- monoclinic HfO2 (P21/c), In on Hf's site, charge +1, spin 1, about C1 symmetry, nucleus: O with 2 Hf at 2.07 to 2.10 Å and 1 In at 2.08 Å, 2.77 Å from the atom with the most spin: HSE06 (remark: a lower, rearranged state exists) p-orbital spin population in the atom's PAW sphere 0.063 electrons
- gaseous LaBr, name: lanthanum monobromide: ωB97M-V//ωB97X-D3(BJ) (remark: a ground state's spin is unsure; spin-contaminated) singlet–triplet splitting ΔEST (triplet minus singlet, no ZPE) 0.16 eV
- H-terminated Ge(100)-(2×1) with one H per dimer atom, reaction Ge-H* + HfCl4 → Ge-HfCl3* + HCl (ligand exchange on a hydrogen-ended surface), 1.28 nm² cell: r²SCAN+rVV10 (remark: not checked against measurements) Ea from the adsorbed state 1.49 eV, relative energy of the transition state (zero = separated reactants) 0.93 eV, energy barrier of the reverse surface reaction, from adsorbed products 0.21 eV, overall barrier height, largest energy difference between any state and a later, higher one, counting desorption 1.71 eV
- dissociative (e,2e) reaction of gas-phase PbOCl2 leading to neutral PbCl2 and the O⁺ ion: r²SCAN-D4//ωB97X-D3(BJ) (remark: not checked against measurements) thermochemical threshold Eth(0 K) 14.77 eV
- SiH4 adsorbed on α-cristobalite SiO2(101) with 4.9 single silanols per nm², coverage 0.61 per nm², intact: CCSD(T)-corrected RPA+rSE//r²SCAN+rVV10 (remark: not checked against measurements) E_ads (negative for stable adsorption) -0.19 eV
- gas-phase dissociative ionization e⁻ + ZnMe(NMe2) → Zn(NMe2) + CH3⁺ + 2 e⁻: B2GP-PLYP-D3(BJ)//ωB97X-D3(BJ) (remark: not checked against measurements) thermochemical threshold Eth(0 K) 12.93 eV
- splitting of Ru(CH2CHCHCH2)(CO)* into co-products Ru(CH2CHCHCH2)* and CO* on the (0001) face of ruthenium: harmonic transition-state theory on optB88-vdW//rev-vdW-DF2 (remark: the same calculation in rev-vdW-DF2 missed its lab check on barriers) log10 kf(200 °C) in s⁻¹ 5.8, log10 kf(300 °C) in s⁻¹ 7.1, log10 kf(400 °C) in s⁻¹ 8.1, 300 °C reverse rate constant per site at unit coverages, log10(k/s⁻¹) 8.4
- hexagonal magnesium diboride: PBEsol + Boltzmann transport (remark: the same calculation in r2SCAN missed its lab check; the phonons aren't converged) a-axis phonon-limited resistivity at 295 K 5.75 μΩ·cm, c-axis phonon-limited resistivity at 295 K 5.35 μΩ·cm, directionally averaged electron-phonon resistivity at 295 K 5.61 μΩ·cm
- gaseous Ti(tBu)Cl3, name: (tert-butyl)trichlorotitanium: ωB97M-V//ωB97X-D3(BJ) contribution of titanium 3d atomic orbitals to the molecular orbital holding the excess electron in the relaxed anion 80 %, contribution of chlorine 3p atomic orbitals to the molecular orbital holding the excess electron in the relaxed anion 12 %, excess-electron orbital weight outside the occupied free-atom shells (relaxed anion) 7 %, r.m.s. radius of the attached electron's orbital in the geometry-optimised anion 1.2 Å
- 4H-SiC (P63mc), Sn migration by the interstitial mechanism, path: the lowest for long-range travel within one plane, charge +2: HSE06 (remark: a rival form or path lies close; not checked against measurements) migration volume ΔVm = ∂Em/∂P 2.1 Å3, slope of migration energy vs. tensile biaxial strain in the (001) plane -213 meV/%, (∂Em/∂ε)_min over orientations, uniaxial stress along [100], tension positive -158 meV/%, max. dE_m/dε over orientations (uniaxial stress ∥ [100], tensile ε > 0) 64 meV/%
- gaseous V(NEtMe)2⁺, triplet, cation of: bis(ethylmethylamido)vanadium: r²SCAN-D4//ωB97X-D3(BJ) (remark: the singlet is spin-contaminated, so the true gap is probably about twice this) singlet–triplet electronic energy gap (ES − ET) 0.43 eV
- amorphous In-Zn-O with In:Zn = 1:1, O atom (bonded to 2 In and 1 Zn at 1.92 to 2.14 Å), defect-free, quenched sample 1: LAK on r²SCAN geometries (remark: such values missed their lab check; a learned potential made the glass) C_Q(¹⁷O) 4.12 MHz
- wurtzite-type AlN with zinc substituted on 16.7% and zirconium on 16.7% of the cation sites, (0001) film at +1% biaxial strain, one quasi-random Al32Zn8Zr8N48 cell: GGA-PBEsol (remark: the same calculation in r2SCAN+rVV10 missed its lab check) ε∞ (E ⊥ c) 5.76, electronic contribution-only relative permittivity ε∞,33, 3 ∥ c 6.01
- gaseous Pt(CO)2(NH3), name: amminedicarbonylplatinum: ωB97M-V//ωB97X-D3(BJ) RMS radius of the vertically ionized orbital 1.7 Å
- Mg-doped layered hexagonal ZnO (33.3% of cation sites, layers held flat), clamped to the wurtzite phase's (0001) plane at -1% biaxial strain, one quasi-random Zn32Mg16O48 cell: r²SCAN+rVV10 (remark: not checked against measurements) lattice constant a 3.206 Å, c lattice parameter 4.649 Å
- interstitial phosphorus impurity just beneath the (111) face of iridium, 1.7 P atoms/nm², most stable site 2.15 to 4.3 Å deep: r²SCAN+rVV10 on rescaled rev-vdW-DF2 geometries (remark: the same calculation in rev-vdW-DF2 missed its lab check on pure metals; a host atom moved far off its site) phosphorus absorption energy (gas reference: PH3 minus 3/2 H2, negative for exothermic uptake) 2.68 eV, energy difference ΔE with respect to P at the surface adsorption site 5.09 eV